Simulation summary

At the PBEsol level, FeCo4Ni (P3m1) shows a shear sound speed (polycrystalline) of 3.083 km/s and a Debye temperature Θ$_{D}$ from the average sound velocity of 469.9 K.
At the PBEsol level, Cs$_{2}$KRbAu$_{2}$P$_{2}$ (Pm) shows a shear sound speed (polycrystalline) of 1.119 km/s and a Debye temperature Θ$_{D}$ from the average sound velocity of 118.8 K.
According to PET-OMAD-S (machine-learned potential), Nb$_{4}$VZn (Amm2) has a shear sound speed (polycrystalline) of 2.072 km/s and a Debye temperature Θ$_{D}$ from the average sound velocity of 275.9 K.
At the PET-MAD-S 1.6 (machine-learned potential) level, Ba$_{2}$Ga$_{4}$Se$_{3}$STe$_{4}$ (Pm) shows a shear sound speed (polycrystalline) of 1.788 km/s and a Debye temperature Θ$_{D}$ from the average sound velocity of 185.5 K.
According to PBEsol, LaGaOSeS (P21/m) has a shear sound speed (polycrystalline) of 2.530 km/s and a Debye temperature Θ$_{D}$ from the average sound velocity of 316.0 K.
According to Hartree-Fock, CsK3Ag2Sb2 (Pm) has a shear sound speed (polycrystalline) of 1.342 km/s and a Debye temperature Θ$_{D}$ from the average sound velocity of 127.4 K.
At the MACE-MPA-0 (machine-learned potential) level, Ta$_{2}$Ga$_{5}$Co (C222) shows a shear sound speed (polycrystalline) of 2.400 km/s and a Debye temperature Θ$_{D}$ from the average sound velocity of 323.8 K.
At the PBEsol level, In$_{4}$AlAs$_{2}$Sb$_{3}$ (Cm) shows a shear sound speed (polycrystalline) of 2.110 km/s and a Debye temperature Θ$_{D}$ from the average sound velocity of 223.8 K.
At the PET-OMat-S (machine-learned potential) level, Cs$_{4}$Ca$_{2}$MgZnAs$_{4}$ (I$\bar{4}$2m) shows a shear sound speed (polycrystalline) of 1.647 km/s and a Debye temperature Θ$_{D}$ from the average sound velocity of 167.8 K.
At the r²SCAN level, AlGaN$_{2}$ (Pmn2$_{1}$) shows a shear sound speed (polycrystalline) of 5.074 km/s and a Debye temperature Θ$_{D}$ from the average sound velocity of 756.3 K.
According to MACE-MPA-0 (machine-learned potential), TlCdInI$_{3}$Br$_{3}$ (P1) has a shear sound speed (polycrystalline) of 1.024 km/s and a Debye temperature Θ$_{D}$ from the average sound velocity of 99.62 K.
At the r²SCAN level, AuAg$_{2}$ (Immm) shows a shear sound speed (polycrystalline) of 1.510 km/s and a Debye temperature Θ$_{D}$ from the average sound velocity of 196.1 K.
According to PBEsol, Ga$_{4}$AlP$_{5}$ (R3m) has a shear sound speed (polycrystalline) of 3.683 km/s and a Debye temperature Θ$_{D}$ from the average sound velocity of 447.1 K.
According to PBEsol, Y$_{2}$In$_{2}$SeS$_{5}$ (P1) has a shear sound speed (polycrystalline) of 2.063 km/s and a Debye temperature Θ$_{D}$ from the average sound velocity of 240.4 K.
According to PBEsol, Ti$_{3}$Cu$_{2}$Zn (P4/mmm) has a shear sound speed (polycrystalline) of 2.509 km/s and a Debye temperature Θ$_{D}$ from the average sound velocity of 346.4 K.
According to PBEsol, Fe$_{2}$CoPt$_{2}$Ni (P4mm) has a shear sound speed (polycrystalline) of 2.834 km/s and a Debye temperature Θ$_{D}$ from the average sound velocity of 405.9 K.
At the SevenNet-l3i5+D3(BJ) (machine-learned potential) level, LiGaSeS (I2$_{1}$2$_{1}$2$_{1}$) shows a shear sound speed (polycrystalline) of 2.201 km/s and a Debye temperature Θ$_{D}$ from the average sound velocity of 266.0 K.
According to SevenNet-0 (machine-learned potential), HgZnCd$_{2}$SSe$_{3}$ (Cm) has a shear sound speed (polycrystalline) of 1.563 km/s and a Debye temperature Θ$_{D}$ from the average sound velocity of 173.7 K.
According to MACE-MPA-0 (machine-learned potential), Cu$_{4}$AlGaS$_{6}$ (Cm) has a shear sound speed (polycrystalline) of 2.525 km/s and a Debye temperature Θ$_{D}$ from the average sound velocity of 318.5 K.
At the PBEsol level, InGa2PAs2 (Cm) shows a shear sound speed (polycrystalline) of 2.749 km/s, a Debye temperature Θ$_{D}$ from the average sound velocity of 317.7 K and a direction-averaged hole mass m$_{h}$ (harmonic mean) of 0.068 m_0.
According to PBEsol, GaAl$_{4}$As$_{2}$P$_{3}$ (I$\bar{4}$m2) has a shear sound speed (polycrystalline) of 3.673 km/s and a Debye temperature Θ$_{D}$ from the average sound velocity of 438.4 K.
At the PET-OMat-S (machine-learned potential) level, Zr$_{5}$VAu$_{2}$ (P$\bar{4}$m2) (remark: not the ground state) shows a shear sound speed (polycrystalline) of 2.425 km/s and a Debye temperature Θ$_{D}$ from the average sound velocity of 296.3 K.
At the PBEsol level, ScVO4 (P2/c) shows a shear sound speed (polycrystalline) of 3.721 km/s and a Debye temperature Θ$_{D}$ from the average sound velocity of 575.7 K.
At the PBEsol level, Ba$_{3}$SrAg$_{4}$S$_{6}$ (Cm) shows a shear sound speed (polycrystalline) of 2.076 km/s and a Debye temperature Θ$_{D}$ from the average sound velocity of 239.7 K.